DFT results

Crystal & Symmetry & System & Theory & Remark & Result \\
\hline
oxygen vacancy near the Al2O3/GaN(0001) interface & - & 2.7 Å into the amorphous Al2O3 from interface 1, the Ga face, (0001), of GaN against Al2O3, total charge +1, reaction: H in the O vacancy → the vacancy + H on a nearby anion & DFT (r2SCAN) & one path at one site in one model; only H's modes are counted; not checked against measurements & zero-point energy of the transition state minus that of the reactant state, with hydrogen -0.092 eV; ΔE_ZPE‡ (forward, D) -0.065 eV; ΔZPE of the reverse barrier with hydrogen -0.167 eV; zero-point energy correction to the reverse barrier for deuterium -0.118 eV; ZPE(final state) − ZPE(initial state), H isotope 0.076 eV; ΔE_ZPE (reaction, D) 0.054 eV \\
amorphous oxide with a metal composition of In:Ga:Zn = 3:2:1 & - & H atom (neighbours Zn at 1.74 Å (which has 3 O), Ga at 1.76 Å (4 O); nearest O at 2.54 and 2.63 Å) at an O vacancy holding one H (charge 0; as H on metal; the missing O was bonded to 1 In, 1 Ga and 1 Zn; nearest metals Ga at 1.9 Å, In at 2.0 Å, Zn at 2.3 Å, In at 2.8 Å and Ga at 3.0 Å) & HSE06 on r2SCAN geometries & a learned potential made the glass; it may ionize in a larger cell; this form is never the stable one in HSE06 & s-orbital spin population in the atom's PAW sphere 0.011 electrons \\
bare (0001) face of ruthenium & - & reaction MoOF4 → MoF4* + O*, A = 1.01 nm², P = 10 Pa & transition-state theory on r2SCAN+rVV10 & this method missed its lab check on sticking probabilities; a lower path may exist; a structure isn't fully relaxed; an unconfirmed saddle; the adsorbed molecule has a nearly broken bond; with estimated vibrations & log10 of the attempt frequency for reaction from the adsorbed state in s⁻¹ at 250 °C 12.8; log10 of the rate constant from the adsorbed state in s⁻¹ at 250 °C 8.9 \\
reduced-density amorphous InGaZnO4 (ρ = 4.75 g cm⁻³) & - & O atom (bonded to 2 In and 1 Ga; to 1 In, 1 Ga and 1 Zn without the defect; 3.41 Å from the defect) at an O vacancy holding one H (charge -1; as H on metal; the missing O was bonded to 1 In, 1 Ga and 1 Zn; nearest metals Zn at 1.6 Å, Ga at 2.0 Å, In at 2.5 Å, Ga at 3.2 Å and Zn at 3.7 Å) & DFT (r2SCAN) & not checked against measurements; a learned potential made the glass; metals trap two of the electrons, and in HSE06 such forms are almost never as stable as charge +1; without the cell's charged background, about 0.2 eV higher per unit of positive charge; with the core hole its sign may differ & O 1s binding energy shift without final-state effects, relative to the O average in the defect-free film -0.34 eV; O 1s binding energy shift in the initial-state approximation, relative to the same atom without the defect -0.38 eV \\
CO adsorbed on hydroxylated α-Al2O3(0001), with 15.3 bridging OH per nm² & - & coverage 0.73 per nm², intact & ωB97M-V//r2SCAN+rVV10 & not checked against measurements & adsorption energy, defined as E(adsorbate/surface) − E(surface) − E(free adsorbate) -0.21 eV \\
As2Se3 (arsenic triselenide) & #12 & titanium at the arsenic position (Ti_As), Wyckoff letter i, multiplicity 4, bonded to 6 Se, mean bond length 2.68 Å & hybrid DFT (HSE06) & this charge state isn't settled & Ti–Se nearest-neighbour bond length for charge +1 2.43 Å; off-center distance of the Ti dopant, charge state +1 0.05 Å; Ti–Se nearest-neighbour bond length for charge 0 2.60 Å; off-center distance of the Ti dopant, charge state 0 0.14 Å; Ti–Se nearest-neighbour bond length for charge -2 2.52 Å; off-center distance of the Ti dopant, charge state -2 0.19 Å \\
near-interfacial (V_O + F) defect in the a-Al2O3/bixbyite In2O3(001) heterostructure & - & 0.1 Å from interface 1 on the amorphous Al2O3 side & DFT (r2SCAN) & one site in one model; shallow levels aren't counted & lowest-energy charge state throughout the gap of In2O3 (bixbyite) 1 e \\
acetic acid attack in water that cleaves the Ga–As bond of a Ga(OH)2(H2O)-AsH2 cluster used to model GaAs & - & microsolvated by 3 extra waters, 1 mol/L etchant, metal binds the entering ligand first & LC-ωPBE-D3(BJ)/SMD//B3LYP-D4 & this method missed its lab check; the change with temperature is unreliable; a lower path may exist; the metal has fewer neighbors than in many solids, so may react far more easily than its film; the metal may hold too few waters; ωB97M-V's barriers on metals are below measured ones & log10 of the pseudo-first-order Eyring rate constant per bond in s⁻¹ at 80 °C and 1 mol/L etchant 0.4 \\
gas-phase dissociative electron attachment e⁻ + AsH2(NMe2) → AsH2⁻ + NMe2 & - & - & PBE0-D3(BJ)//ωB97X-D3(BJ) & not checked against measurements & thermodynamic threshold energy at 0 K 1.01 eV \\
β-gallium oxide & - & silicon at the gallium position (Si_Ga), charge +1, at a 4-fold site of Ga, Cs symmetry, local vibrational mode: the 2nd highest of 4 & DFT (r2SCAN) & its lab check passed, but had no case like this & harmonic vibrational frequency 886 cm^-1; ω_harm (defect ²⁸Si → ³⁰Si) 874 cm^-1 \\
HfO2 (Pca2₁) & - & (111) film at -2% in-plane biaxial strain, single-domain switching, cross-plane oxygen motion through Pbcm & r2SCAN+rVV10 & this method missed its lab check; real films switch at far lower fields & forward intrinsic coercive field (maximum-slope estimate from the switching path) 16.5 MV/cm; backward-switching intrinsic E_c, from the steepest gradient of the energy–polarization path 16.5 MV/cm \\
amorphous In-Ga-Zn oxide (In:Ga:Zn = 4:2:3) & - & O atom (bonded to 2 In and 1 Zn; 3.53 Å from the defect) at an O vacancy (charge +2; the missing O was bonded to 2 In and 1 Zn; nearest metals Zn at 2.0 Å, In at 2.4 Å, In at 2.6 Å, In at 3.1 Å and Zn at 3.1 Å) & DFT (r2SCAN) & such values missed their lab check; a learned potential made the glass & ¹⁷O quadrupole coupling constant (C_Q) 4.38 MHz; EFG tensor asymmetry 0.47 \\
amorphous SiO2 with 4.1 Si-CH3 groups/nm² & - & Cl atom (bonded to Al) of intact adsorbed AlMe2Cl, 0.69 nm⁻² coverage & r2SCAN ΔSCF on r2SCAN+rVV10 geometries & not checked against measurements; one small patch, and a learned potential made the glass & core-level Cl 2p3/2 binding-energy shift (relative to Cl bonded to Al in gaseous AlMe2Cl) -2.09 eV; initial-state part of the Cl 2p3/2 shift (relative to Cl bonded to Al in gaseous AlMe2Cl) -1.28 eV; final-state (screening) part of the Cl 2p3/2 shift (relative to Cl bonded to Al in gaseous AlMe2Cl) -0.81 eV \\
otherwise H-terminated Si(001)-2×1 & - & band of the antisymmetric Ge-H stretch of GeH3 bonded to Ge (4 modes per cell) at the reacting site after the step Ge2H6(g) → GeH3* + GeH3* (at the two atoms of one dimer (bare Ge and bare Ge)), 2.4 nm² supercell & r2SCAN+rVV10 & the product may have lower forms & intensity-weighted harmonic frequency ΣI_iω_i/ΣI_i 2142 cm^-1; band position with Morse anharmonic correction 2065 cm^-1; ω_harm (D in place of H) 1527 cm^-1 \\
TiSi2 (titanium disilicide) & #63 & H_i diffusion & DFT (r2SCAN) & not checked against measurements & migration barrier for 3D diffusion without ZPE correction 0.79 eV; E_m (3D diffusion, with ZPE) 0.76 eV \\
Nb4NiSi & #124 & geometry optimized at the r²SCAN level & r2SCAN with spin–orbit coupling + Boltzmann transport with a constant relaxation time & the same calculation in r2SCAN missed its lab check on Hall coefficients for a constant mean free path; so anisotropic that a polycrystal's value can lie far from the mean & ordinary low-field Hall coefficient R_H for B ∥ a at 295 K (negative for electrons) 1.88 ×10⁻¹⁰ m³/C; low-field ordinary Hall coeff. (295 K, B ∥ c, n-type negative) 2.41 ×10⁻¹⁰ m³/C; low-field ordinary Hall constant at 295 K, averaged over field directions (positive if hole-like) 2.06 ×10⁻¹⁰ m³/C \\